DFT results

Task: estimate the rVV10 result for InSc3STe5 (space group Cm).
Answer: polycrystalline shear modulus in the Voigt-Reuss-Hill approximation 16.24 GPa, VRH-averaged elastic modulus E 40.93 GPa and Poisson's ratio (Voigt–Reuss–Hill average) 0.261

Task: estimate the AM05 result for KHCl2 (space group #166).
Answer: polycrystalline shear modulus in the Voigt-Reuss-Hill approximation 2.40 GPa, VRH-averaged elastic modulus E 6.66 GPa, elastic stiffness coefficient c11 12.46 GPa, elastic stiffness coefficient c12 7.28 GPa and elastic stiffness coefficient c13 8.41 GPa

Task: estimate the PET-OMAD-S (machine-learned potential) result for Ag12Zn3Sn (space group #123).
Answer: polycrystalline shear modulus in the Voigt-Reuss-Hill approximation 29.89 GPa, VRH-averaged elastic modulus E 81.92 GPa, elastic stiffness coefficient c11 131.8 GPa, elastic stiffness coefficient c12 92.00 GPa, elastic stiffness coefficient c13 93.12 GPa and elastic stiffness coefficient c33 128.4 GPa

Task: estimate the MACE-MPA-0 (machine-learned potential) result for V4MoIr5 (space group #123).
Answer: polycrystalline shear modulus in the Voigt-Reuss-Hill approximation 127.3 GPa, VRH-averaged elastic modulus E 329.9 GPa, elastic stiffness coefficient c11 493.6 GPa, elastic stiffness coefficient c12 122.8 GPa, elastic stiffness coefficient c13 190.5 GPa and elastic stiffness coefficient c33 428.9 GPa